Zn2GaIn3O8 in R-3m; PBE; density 6.307 g/cm³; mean distance to the nearest neighbour 2.071 Å; lattice constant a 6.330 Å; lattice constant c 15.32 Å; mean distance from In to its 6 nearest neighbours 2.193 Å
Bi₂Al₃V₃Sb in C2; PBE; density 7.828 g/cm³; mean distance to the nearest neighbour 2.783 Å; lattice constant a 5.122 Å; lattice constant b 8.925 Å; lattice constant c 7.179 Å; β of the conventional cell 90.20 °
Zr₄O₄Te₃S in R3; PBE; density 6.446 g/cm³; mean distance to the nearest neighbour 2.349 Å; lattice constant a 8.469 Å; lattice constant c 10.50 Å; mean distance from S to its 11 nearest neighbours 3.055 Å; mean distance from Te to its 11 nearest neighbours 3.140 Å
Pt₂SnHfS₈ in C2/m; PBE+D3(BJ); density 6.480 g/cm³; mean distance to the nearest neighbour 2.433 Å; lattice constant a 10.95 Å; lattice constant b 7.238 Å; lattice constant c 8.191 Å; β of the conventional cell 131.8 °
VHfTi₂Ge₄Si₄ in C222; PBEsol; density 6.819 g/cm³; mean distance to the nearest neighbour 2.551 Å; lattice constant a 8.376 Å; lattice constant b 8.671 Å; lattice constant c 4.882 Å; mean distance from V to its 10 nearest neighbours 2.665 Å
InGaAl3Sb5 in Cm; r2SCAN; density 4.767 g/cm³; mean distance to the nearest neighbour 2.683 Å; lattice constant a 22.94 Å; lattice constant b 4.417 Å; lattice constant c 6.246 Å; β of the conventional cell 105.8 °
InAlGa₂Y₂N₆ in P1; LDA; density 5.649 g/cm³; mean distance to the nearest neighbour 1.974 Å; lattice constant a 5.237 Å; lattice constant b 5.915 Å; lattice constant c 5.934 Å; mean distance from Al to its 4 nearest neighbours 1.872 Å
PbGe₂Si₉C₁₂ in P3m1; PBEsol; density 4.641 g/cm³; mean distance to the nearest neighbour 1.912 Å; lattice constant a 6.322 Å; lattice constant c 7.745 Å; mean distance from Pb to its 4 nearest neighbours 2.150 Å; mean distance from Ge to its 4 nearest neighbours 1.977 Å
K₉Te₃H₂F in P-3m1; PBEsol; density 2.874 g/cm³; mean distance to the nearest neighbour 2.837 Å; lattice constant a 7.438 Å; lattice constant c 9.111 Å; mean distance from F to its 6 nearest neighbours 2.601 Å; mean distance from H to its 6 nearest neighbours 2.644 Å
Zr₂Rb₂KCsF₁₂ in P3m1; r2SCAN; density 3.978 g/cm³; mean distance to the nearest neighbour 2.213 Å; lattice constant a 6.156 Å; lattice constant c 9.582 Å; mean distance from Cs to its 12 nearest neighbours 3.106 Å; mean distance from K to its 12 nearest neighbours 3.037 Å
NbTaLiKO₆ in C2; PBEsol; density 5.031 g/cm³; mean distance to the nearest neighbour 2.031 Å; lattice constant a 5.258 Å; lattice constant b 9.547 Å; lattice constant c 5.470 Å; β of the conventional cell 90.87 °
ordered In₀.₂₅Ga₀.₇₅Sb in P-43m; r2SCAN; density 5.540 g/cm³; mean distance to the nearest neighbour 2.689 Å; lattice constant a 6.241 Å; mean distance from Ga to its 4 nearest neighbours 2.674 Å
ordered Si₀.₅Sn₀.₁₂₅Ge₀.₃₇₅ in P2₁/m; PBEsol; density 4.124 g/cm³; mean distance to the nearest neighbour 2.395 Å; lattice constant a 6.925 Å; lattice constant b 4.000 Å; lattice constant c 13.26 Å; β of the conventional cell 100.1 °
Cu2BiSbS4 in Pmn21; PBEsol; density 5.917 g/cm³; mean distance to the nearest neighbour 2.334 Å; lattice constant a 3.818 Å; lattice constant b 6.081 Å; lattice constant c 14.17 Å; mean distance from Bi to its 3 nearest neighbours 2.634 Å
Ni₂CoSi₃Ge₃ in Imm2; PBE; density 6.150 g/cm³; mean distance to the nearest neighbour 2.396 Å; lattice constant a 3.943 Å; lattice constant b 11.79 Å; lattice constant c 5.556 Å; mean distance from Si to its 4 nearest neighbours 2.409 Å
ordered Cs₀.₂₅K₀.₇₅Cl in Pm-3m; PBE; density 2.269 g/cm³; mean distance to the nearest neighbour 3.298 Å; lattice constant a 6.595 Å; mean distance from K to its 6 nearest neighbours 3.298 Å; mean distance from Cs to its 6 nearest neighbours 3.298 Å